Simulation summary

Calculations on dissociative electron ionisation of isolated Al(NCO)₂ (products: Al(NCO), NCO⁺, 2 e⁻) with r2SCAN-D4//ωB97X-D3(BJ) (remark: not checked against measurements) yield a thermodynamic threshold energy at 0 K of 15.19 eV.
With r2SCAN-D4//ωB97X-D3(BJ), we obtain for the gas-phase ion-pair formation e⁻ + MoEtCl4 → MoCl4⁻ + C2H5⁺ + e⁻ (remark: not checked against measurements) a thermodynamic threshold energy at 0 K of 6.66 eV.
With r2SCAN-D4//ωB97X-D3(BJ), we obtain for the gas-phase dissociative electron attachment e⁻ + GeHMe3 → GeMe3⁻ + H (remark: not checked against measurements) a thermodynamic threshold energy at 0 K of 2.38 eV.
With B2GP-PLYP-D3(BJ)//ωB97X-D3(BJ), we obtain for Ir(CO)₃⁺ formation from gas-phase IrF(CO)₃ (e⁻ + IrF(CO)₃ → Ir(CO)₃⁺ + F + 2e⁻) (remark: not checked against measurements) a thermodynamic threshold energy at 0 K of 12.39 eV.